Pt3Cu2 [P-3m1]; HSE; DOS near EF (about ±0.2 eV): 0.480 states/eV per atom
Pt2B [Fddd], (010) face, 10.7 Å thin film; rVV10; DOS near EF (about ±0.2 eV): 0.389 states/eV per atom
YZnRhGe2 [I-4m2]; AM05; DOS near EF (about ±0.2 eV): 0.394 states/eV per atom
NpS2 [P4/nmm], (001) face, 7.5 Å thin film; LDA; DOS near EF (about ±0.2 eV): 2.395 states/eV per atom; DOS spin polarization near EF: 89.71 %; largest atomic spin magnetic moment: 3.256 μB
Fe4Pt2Pd3 [C2/m]; GGA-PBEsol; DOS near EF (about ±0.2 eV): 0.734 states/eV per atom; DOS spin polarization near EF: -54.26 %; largest atomic spin magnetic moment: 3.025 μB
RhNiZn2 [Fm-3m], (110) face, 4.1 Å thin film; vdW-DF3-opt2; DOS near EF (about ±0.2 eV): 1.147 states/eV per atom
ScAu5, (010) film, about 8 Å thick; GGA-PBEsol; DOS near EF (about ±0.2 eV): 0.481 states/eV per atom
Au5Ga2Ge2 [C2/m], (110) face, 10.5 Å thin film; GGA-PBEsol; DOS near EF (about ±0.2 eV): 0.350 states/eV per atom
NiGe [P4/nmm]; r²SCAN; DOS near EF (about ±0.2 eV): 0.295 states/eV per atom; average band velocity magnitude at EF: 6.322 10⁵ m/s
NiAu2Sn4 [C2/m], (001) face, 17.3 Å thin film; HSE; DOS near EF (about ±0.2 eV): 0.337 states/eV per atom
YRh2Zn4 [P42/mnm], (100) face, 7.4 Å thin film; r2SCAN+SOC (remark: doubtful); DOS near EF (about ±0.2 eV): 0.386 states/eV per atom
Rh3CoGa4 [P4/mmm], (110) face, 6.3 Å thin film; HSE; DOS near EF (about ±0.2 eV): 0.278 states/eV per atom; DOS spin polarization near EF: 3.76 %; largest atomic spin magnetic moment: 1.838 μB
B2 LiTl, (110) face, 21.7 Å thin film; HISS (remark: doubtful); DOS near EF (about ±0.2 eV): 0.274 states/eV per atom
Sc2Zr3C4 [C2/m], (110) face, 12.5 Å thin film; r²SCAN; DOS near EF (about ±0.2 eV): 0.390 states/eV per atom
V4NiGa [Cmmm], (100) face, 5.9 Å thin film; LDA; DOS near EF (about ±0.2 eV): 1.143 states/eV per atom
Sc2PdZn6 [C2/m]; OFR2; DOS near EF (about ±0.2 eV): 0.489 states/eV per atom
CaNiAl [Pbcm], (010) face, 15.0 Å thin film; HSE; DOS near EF (about ±0.2 eV): 0.387 states/eV per atom
Hf2TaNi [P4/mmm], (110) face, 6.6 Å thin film; r²SCAN; DOS near EF (about ±0.2 eV): 0.899 states/eV per atom
Sc3RuAl3Sn2 [P-62m], (10-10) face, 12.0 Å thin film; r2SCAN+rVV10; DOS near EF (about ±0.2 eV): 0.418 states/eV per atom
Ir4Al, (100) film, t_film ≈ 9 Å, surface ∥ parent {310}_cubic, outermost Ir → Co; HSE12s; DOS near EF (about ±0.2 eV): 0.393 states/eV per atom; DOS spin polarization near EF: 13.71 %; largest atomic spin magnetic moment: 2.556 μB
Mg6AuZn [I4/mmm], (100) face, 4.6 Å thin film; GGA-PBEsol; DOS near EF (about ±0.2 eV): 0.400 states/eV per atom
LaPtPdIn [R3m]; HSE12s+SOC; DOS near EF (about ±0.2 eV): 0.453 states/eV per atom; average band velocity magnitude at EF: 6.267 10⁵ m/s
NbWAl6 [C2/m], (010) face, 3.9 Å thin film; AM05; DOS near EF (about ±0.2 eV): 0.857 states/eV per atom
CaLaCo4Ge4 [P4/mmm], (101) face, 3.7 Å thin film; HSE (remark: doubtful); DOS near EF (about ±0.2 eV): 0.277 states/eV per atom
Sr3Ca4, (101) film, t_film ≈ 9 Å, surface ∥ parent {710}_cubic, outermost Ca → La; r²SCAN; DOS near EF (about ±0.2 eV): 1.764 states/eV per atom
MoCoNi2, (001) film, ~8 Å thick ({0001} of the parent hexagonal lattice), outermost Co replaced by Ir; r²SCAN; DOS near EF (about ±0.2 eV): 0.816 states/eV per atom
Zr2Sb [I4/mmm]; GGA-PBEsol; DOS near EF (about ±0.2 eV): 0.718 states/eV per atom
TiCoP [Pnma], (010) face, 7.0 Å thin film; r²SCAN; DOS near EF (about ±0.2 eV): 0.827 states/eV per atom
Ca4S3 [R-3m], (10-11) face, 6.8 Å thin film; r²SCAN (remark: doubtful); DOS near EF (about ±0.2 eV): 0.364 states/eV per atom
InBiO2 [R-3m], (11-20) face, 8.4 Å thin film; LDA; DOS near EF (about ±0.2 eV): 0.308 states/eV per atom
Hf2VC3 [I4/mmm], (110) face, 4.5 Å thin film; GGA-PBEsol; DOS near EF (about ±0.2 eV): 0.362 states/eV per atom
MnBSi [P21/m], (010) face, 5.7 Å thin film; GGA-PBEsol; DOS near EF (about ±0.2 eV): 0.630 states/eV per atom; DOS spin polarization near EF: -4.86 %; largest atomic spin magnetic moment: 1.675 μB